r²SCAN run on scheelite SrWO4 (I41/a) finished: root-mean-square displacement of strontium along the c axis at 298 K = 0.082 Å, u_rms of Sr perpendicular to c at 298 K = 0.087 Å, root-mean-square displacement of tungsten along the c axis at 298 K = 0.088 Å, u_rms of W perpendicular to c at 298 K = 0.074 Å, root-mean-square displacement of oxygen along the c axis at 298 K = 0.104 Å, u_rms of O perpendicular to c at 298 K = 0.102 Å
r2SCAN+U run on rhombohedral FeF3 (R-3c) finished: root-mean-square displacement of iron along the c axis at 298 K = 0.077 Å, u_rms of Fe perpendicular to c at 298 K = 0.081 Å, root-mean-square displacement of fluorine along the c axis at 298 K = 0.116 Å, u_rms of F perpendicular to c at 298 K = 0.113 Å
r2SCAN+U run on orthorhombic perovskite NdTiO3 finished: O rms displacement from equilibrium along a, ⟨u_a²⟩^(1/2), at 298 K = 0.082 Å, rms displacement u_rms of O along [010] at T = 298 K = 0.081 Å, root-mean-square displacement of oxygen along the c axis at 298 K = 0.080 Å
r²SCAN run on BaBiO(AsO4) (P-1) finished: Ba rms displacement from equilibrium along a, ⟨u_a²⟩^(1/2), at 298 K = 0.099 Å, rms displacement u_rms of Ba along [010] at T = 298 K = 0.102 Å, root-mean-square displacement of barium along the c axis at 298 K = 0.113 Å, Bi rms displacement from equilibrium along a, ⟨u_a²⟩^(1/2), at 298 K = 0.100 Å, rms displacement u_rms of Bi along [010] at T = 298 K = 0.094 Å, root-mean-square displacement of bismuth along the c axis at 298 K = 0.097 Å
r²SCAN run on SbO(AsO4) (P212121) finished: O rms displacement from equilibrium along a, ⟨u_a²⟩^(1/2), at 298 K = 0.096 Å, rms displacement u_rms of O along [010] at T = 298 K = 0.090 Å, root-mean-square displacement of oxygen along the c axis at 298 K = 0.099 Å
r²SCAN run on ordered Zr0.5Ti0.5O2 (P2/c) finished: O rms displacement from equilibrium along a, ⟨u_a²⟩^(1/2), at 298 K = 0.071 Å, rms displacement u_rms of O along [010] at T = 298 K = 0.072 Å, root-mean-square displacement of oxygen along the c axis at 298 K = 0.072 Å
r²SCAN run on Sr2Cu2ZrSe5 (C2/m) finished: Zr rms displacement from equilibrium along a, ⟨u_a²⟩^(1/2), at 298 K = 0.108 Å, rms displacement u_rms of Zr along [010] at T = 298 K = 0.106 Å, root-mean-square displacement of zirconium along the c axis at 298 K = 0.103 Å, Se rms displacement from equilibrium along a, ⟨u_a²⟩^(1/2), at 298 K = 0.101 Å, rms displacement u_rms of Se along [010] at T = 298 K = 0.097 Å, root-mean-square displacement of selenium along the c axis at 298 K = 0.104 Å
r2SCAN+U run on AgFe(CO3)2 (R-3) finished: root-mean-square displacement of silver along the c axis at 298 K = 0.105 Å, u_rms of Ag perpendicular to c at 298 K = 0.111 Å, root-mean-square displacement of iron along the c axis at 298 K = 0.096 Å, u_rms of Fe perpendicular to c at 298 K = 0.072 Å, root-mean-square displacement of carbon along the c axis at 298 K = 0.095 Å, u_rms of C perpendicular to c at 298 K = 0.076 Å
r²SCAN run on Sr4BiO6 (R-3c) finished: root-mean-square displacement of strontium along the c axis at 298 K = 0.087 Å, u_rms of Sr perpendicular to c at 298 K = 0.095 Å, root-mean-square displacement of bismuth along the c axis at 298 K = 0.063 Å, u_rms of Bi perpendicular to c at 298 K = 0.075 Å, root-mean-square displacement of oxygen along the c axis at 298 K = 0.100 Å, u_rms of O perpendicular to c at 298 K = 0.122 Å
r2SCAN+U run on CrNb3(PO4)6 (R3) finished: root-mean-square displacement of oxygen along the c axis at 298 K = 0.114 Å, u_rms of O perpendicular to c at 298 K = 0.110 Å
r2SCAN+rVV10 run on KAl2Br7 (P21/c) finished: Br rms displacement from equilibrium along a, ⟨u_a²⟩^(1/2), at 298 K = 0.215 Å, rms displacement u_rms of Br along [010] at T = 298 K = 0.210 Å, root-mean-square displacement of bromine along the c axis at 298 K = 0.219 Å
r²SCAN run on KTeOF3 (P42/n) finished: root-mean-square displacement of potassium along the c axis at 298 K = 0.140 Å, u_rms of K perpendicular to c at 298 K = 0.180 Å, root-mean-square displacement of tellurium along the c axis at 298 K = 0.125 Å, u_rms of Te perpendicular to c at 298 K = 0.116 Å, root-mean-square displacement of oxygen along the c axis at 298 K = 0.117 Å, u_rms of O perpendicular to c at 298 K = 0.146 Å
r²SCAN run on Na4MgSi2Se6 (C2) finished: Si rms displacement from equilibrium along a, ⟨u_a²⟩^(1/2), at 298 K = 0.092 Å, rms displacement u_rms of Si along [010] at T = 298 K = 0.099 Å, root-mean-square displacement of silicon along the c axis at 298 K = 0.101 Å, Se rms displacement from equilibrium along a, ⟨u_a²⟩^(1/2), at 298 K = 0.114 Å, rms displacement u_rms of Se along [010] at T = 298 K = 0.110 Å, root-mean-square displacement of selenium along the c axis at 298 K = 0.110 Å
r2SCAN+U run on Na2FeF5 (C2/c) finished: Na rms displacement from equilibrium along a, ⟨u_a²⟩^(1/2), at 298 K = 0.125 Å, rms displacement u_rms of Na along [010] at T = 298 K = 0.133 Å, root-mean-square displacement of sodium along the c axis at 298 K = 0.133 Å, Fe rms displacement from equilibrium along a, ⟨u_a²⟩^(1/2), at 298 K = 0.104 Å, rms displacement u_rms of Fe along [010] at T = 298 K = 0.096 Å, root-mean-square displacement of iron along the c axis at 298 K = 0.094 Å
r²SCAN run on BaPt2P3 (P21/c) finished: P rms displacement from equilibrium along a, ⟨u_a²⟩^(1/2), at 298 K = 0.081 Å, rms displacement u_rms of P along [010] at T = 298 K = 0.068 Å, root-mean-square displacement of phosphorus along the c axis at 298 K = 0.097 Å
r²SCAN run on Ti3AlC2 (P63/mmc) finished: root-mean-square displacement of titanium along the c axis at 298 K = 0.052 Å, u_rms of Ti perpendicular to c at 298 K = 0.052 Å, root-mean-square displacement of aluminum along the c axis at 298 K = 0.064 Å, u_rms of Al perpendicular to c at 298 K = 0.096 Å, root-mean-square displacement of carbon along the c axis at 298 K = 0.063 Å, u_rms of C perpendicular to c at 298 K = 0.057 Å